Calculated properties

Calculations on Pb3SrNb2O9 (P-3m1) with DFT-PBEsol yield an E_form of -2.18 eV atom⁻¹.
Calculations on MgZnSi4O10 (Amm2) with SevenNet-0 (machine-learned potential) yield an atomic volume of 9.8 Å3/atom.